DFT results

formula; system; method; remark; result
GeSe₂ (amorphous); reaction Ge-Se + HBr → Ge-Br + H-Se of one molecule with one Ge-Se bond, at one 2.39 Å bond picked for a low transition state, with the attacked Ge bonded to 4 Se, and the leaving Se to 2 Ge at an angle of 103° to the bond, at the transition state; r2SCAN+rVV10; "a learned potential made the glass; the highest of 3 saddles; a higher saddle may lie on the way"; "Bader charge of the attacked Ge 0.97 e; Bader charge of the leaving Se -0.21 e; Bader charge of the molecule's Br -0.55 e; Bader charge of the transferred H 0.10 e"
GeS₂ (amorphous); reaction Ge-S + H2S → Ge-SH + H-S of one molecule with one Ge-S bond, at one 2.22 Å bond picked as typical, with the attacked Ge bonded to 4 S, and the leaving S to 2 Ge at an angle of 106° to the bond, at the transition state; r2SCAN+rVV10; a learned potential made the glass; "Bader charge of the attacked Ge 1.36 e; Bader charge of the leaving S -0.69 e; Bader charge of the molecule's S -0.26 e; Bader charge of the transferred H 0.24 e"
GeO₂ (amorphous); reaction Ge-O + HBr → Ge-Br + H-O of one molecule with one Ge-O bond, at one 1.76 Å bond picked as typical, with the attacked Ge bonded to 4 O, and the leaving O to 2 Ge at an angle of 116° to the bond, with the molecule beside it, before it reacts; r2SCAN+rVV10; a learned potential made the glass; "Bader charge of the attacked Ge 2.49 e; Bader charge of the leaving O -1.23 e; Bader charge of the molecule's Br -0.15 e; Bader charge of the transferred H 0.18 e"
GeSe (amorphous); reaction Ge-Ge + H2 → Ge-H + H-Ge of one molecule with one Ge-Ge bond, at one 2.72 Å bond picked as typical, with the attacked Ge bonded to 2 Se and 1 Ge, and the leaving Ge to 2 Se and 2 Ge at angles of 114°, 115° and 127° to the bond, with the molecule beside it, before it reacts; r2SCAN+rVV10; a learned potential made the glass; "Bader charge of the attacked Ge 0.58 e; Bader charge of the leaving Ge 0.45 e; Bader charge of the molecule's attacking H -0.06 e; Bader charge of the transferred H 0.03 e"